{"compound": "Be-doped rock-salt MgO (1 Be replacing Mg in 16 formula units)", "system": "Cm phase under -1% (001) epitaxial strain", "method": "DFT (PBEsol)", "remark": "not checked against measurements", "strain energy relative to the stress-free cell [meV per formula unit]": 3.5, "mean in-plane stress (positive if tensile) [GPa]": -3.1}
{"compound": "LiPt", "space_group": "P6̄m2", "system": "crystal structure from r2SCAN", "method": "DFT (PBEsol)", "mean Fermi velocity [×10⁵ m/s]": 9.23}
{"compound": "electron-impact ion-pair formation from gas-phase WOF₄(AsH₃) giving WOF₃(AsH₃)⁺ and F⁻", "method": "B2GP-PLYP-D3(BJ)//ωB97X-D3(BJ)", "remark": "not checked against measurements", "thermochemical threshold energy at 0 K [eV]": 9.20}
{"compound": "β-Si₃N₄(0001) (NH₂: 6.0 nm⁻², NH: 6.0 nm⁻²)", "system": "etch step (*N)2(*NH)SiF + H2S(g) → (*N)2SiF(SH)···*NH2 (H2S adding across the Si-N back bond (to *NH)), 1.50 nm² slab model", "method": "RPBE//r2SCAN+rVV10", "remark": "r2SCAN+rVV10 missed its lab check on barriers", "activation barrier (from the adsorbed state) [eV]": 1.64, "transition-state energy (relative to the separated reactants) [eV]": 1.65, "reverse barrier (from an intermediate) [eV]": 0.67, "overall barrier (largest rise from any state to a later one) [eV]": 1.67}